First-principles data

TiWS2Te2 (space group P-6m2), -1% uniaxial strain along [11-20] / r²SCAN+rVV10 / largest spin moment on one atom 0.104 μB / energy relative to the unstrained cell 0.884 meV/atom / uniaxial stress, positive in tension -1.101 GPa
Cd3BiClI2 (space group Pm) / LDA+SOC / formation energy -0.52 eV per atom
Sc2AgSi2 (space group P4/mbm) / PBEsol / lowest optical phonon at the zone centre (negative if imaginary) 79.57 cm⁻¹ / resistivity from phonons at 300 K (in the basal plane) 28.88 μΩ cm / resistivity from phonons at 300 K (along c) 32.93 μΩ cm / electron-phonon coupling constant λ 0.342 / electrons' mean free path at 300 K 5.634 nm
VRu2Zn (space group P4/mmm), at 12 GPa / PBEsol / lowest optical phonon at the zone centre (negative if imaginary) 89.75 cm⁻¹
Ba2SiS4 (space group P21/m) / r2SCAN (remark: without LO-TO splitting) / highest zone-center phonon frequency 533 cm⁻¹
magnesium zirconium trioxide (space group R-3c) / r2SCAN / formation energy -3.34 eV per atom
Sr2Ni3P4 (space group P-4m2) / LDA / volume 15.9 Å³ per atom
ScAgCd2 (space group Fm-3m), +1.6% biaxial strain in the (111) plane, other dimensions held / PBEsol / lowest optical phonon at the zone centre (negative if imaginary) 96.86 cm⁻¹
Cd5Cu (space group Pmmm) / PBEsol / calculated band gap 0.00 eV
Mn5Hg2S6Se (space group Imm2) / PET-OMat-S (machine-learned potential) (remark: not the ground state) / lowest optical phonon at the zone centre (negative if imaginary) 17.88 cm⁻¹
ordered In0.5Ga0.25Al0.25P (space group Pm), -2% uniaxial strain along [010] / DD-PBE0 / calculated smallest direct gap 1.602 eV
NbRuCu2 (space group P4/mmm) / LDA / density of states within about 0.2 eV of the Fermi level 0.713 states/eV per atom / mean Fermi velocity 3.447 10⁵ m/s
disodium peroxide (space group Cmce) / r2SCAN / calculated smallest direct gap 3.358 eV
Tl3ClBr2 (space group P-3m1) / LDA / elastic constant C33 31.72 GPa / elastic constant C44 20.45 GPa / Poisson's ratio (Hill average) 0.360 / longitudinal speed of sound in a polycrystal 2.416 km/s / transverse speed of sound in a polycrystal 1.129 km/s / elastic Debye temperature 118.8 K
KLa2NbO6 (space group C2/m), -1% biaxial strain in the (001) plane / PBEsol (remark: without LO-TO splitting) / highest zone-center phonon frequency 786 cm⁻¹
Pb6S2Te3Se (space group Cm) / r2SCAN / volume 31.2 Å³ per atom
ZrV2C2 (space group Immm) / PET-MAD-S 1.6 (machine-learned potential) / formation energy -0.75 eV per atom
WPd2 (space group Immm), +2% biaxial strain in the (001) plane / HSEsol (remark: without LO-TO splitting) / highest zone-center phonon frequency 236 cm⁻¹
MoNi5 (space group P-62m) / PBEsol / elastic constant C33 426.4 GPa / elastic constant C44 65.18 GPa / Poisson's ratio (Hill average) 0.344 / longitudinal speed of sound in a polycrystal 6.144 km/s / transverse speed of sound in a polycrystal 2.997 km/s / elastic Debye temperature 449.6 K
NS2O (space group P-1), at 2 GPa / rVV10 (remark: without LO-TO splitting) / highest zone-center phonon frequency 1099 cm⁻¹
W3VGeSi7 (space group P4mm) / PBEsol / volume 13.4 Å³ per atom
HfTi3N4 (space group I4/mmm) / r2SCAN / formation energy -1.91 eV per atom
YNbN2 (space group P63/mmc) / TPSS (remark: doubtful: it includes the strain energy of another functional's geometry) / formation energy -1.56 eV per atom
BaNi3Cu2 (space group P6/mmm) / HSE12s / volume 15.6 Å³ per atom
Mg2Cd2S3Se (space group P3m1) / PBEsol / lowest optical phonon at the zone centre (negative if imaginary) 31.60 cm⁻¹ / mean electronic relative permittivity 5.331 / mean lattice thermal conductivity at 300 K 8.089 W/(m K) / lattice thermal conductivity across the c axis at 300 K 9.635 W/(m K) / lattice thermal conductivity along the c axis at 300 K 4.997 W/(m K) / mean lattice thermal conductivity at 300 K with a single isotope of each element 8.365 W/(m K)
ordered Ga0.75Al0.25P0.5Sb0.5 (space group P3m1), +2% uniaxial strain along [11-20] / r2SCAN / volume 24.8 Å³ per atom
TiNb3C2N2 (space group P4/mmm) / r²SCAN+SOC / density of states within about 0.2 eV of the Fermi level 0.372 states/eV per atom
Al3PAsSb (space group C222), -3% uniaxial strain along [010], other dimensions held / optB88-vdW / calculated smallest direct gap 1.259 eV
Rh5Cu (space group P4/mmm), at 4 GPa / LDA / density of states within about 0.2 eV of the Fermi level 1.286 states/eV per atom
RbMgH2F (space group P4/mmm), +1.5% uniaxial strain along [110] / PBEsol / energy relative to the unstrained cell 0.613 meV/atom / uniaxial stress, positive in tension 1.193 GPa
CuAu-ordered copper indium disulfide, -0.5% biaxial strain in the (001) plane / HSE06 / strain normal to the (001) plane 0.646 %
Mo2GaC (space group C2/m) / PET-OMat-S (machine-learned potential) / lowest optical phonon at the zone centre (negative if imaginary) 91.91 cm⁻¹